- thermal ALD of Mo on Mo(110) using MoCl4 and H2, doses: 10 Pa for 2 s then 100 Pa for 10 s, with 5 s purges: a mean-field microkinetic model on rev-vdW-DF2 (worse than guessing on published processes) (remark: this model missed its lab check; no growth of Mo; that may be false, as this functional puts deposition too far uphill) net Mo growth per cycle (100 °C) 0.00 atoms/nm², net Mo growth per cycle (200 °C) 0.00 atoms/nm², net Mo growth per cycle (300 °C) 0.0080 atoms/nm²
- thermal ALD cycle MoI4 → purge → SiH3N(CH3)2 → purge for MoSi2 on Si-terminated MoSi2(112) of the tetragonal phase, doses: 10 Pa for 2 s then 100 Pa for 10 s, with 5 s purges: a mean-field microkinetic model on optB88-vdW//rev-vdW-DF2 (worse than guessing on published processes) (remark: this model missed its lab check; growth from the precursor alone may be false; some by-products' volatility is assumed; saturation is unsure, as dense layers rebuild the surface; self-limited growth; the amount may depend on the film's assumed reach) net Mo growth per cycle (200 °C) 6.2 atoms/nm², net Si growth per cycle (200 °C) 9.3 atoms/nm², net Mo growth per cycle (300 °C) 21 atoms/nm², net Si growth per cycle (300 °C) 42 atoms/nm²
- thermal ALD of Mo3Si on Si-terminated Mo3Si(110) from MoOCl4, then Si2H6, doses: 10 Pa for 2 s then 100 Pa for 10 s, with 5 s purges: a mean-field microkinetic model on optB88-vdW//rev-vdW-DF2 (worse than guessing on published processes) (remark: this model missed its lab check; some by-products' volatility is assumed; saturation is unsure, as dense layers rebuild the surface; self-limited growth, off the film's composition; the amount may depend on the film's assumed reach) net Mo growth per cycle (300 °C) 1.2 atoms/nm², net Si growth per cycle (300 °C) 2.4 atoms/nm², net Mo growth per cycle (400 °C) 2.1 atoms/nm², net Si growth per cycle (400 °C) 4.1 atoms/nm²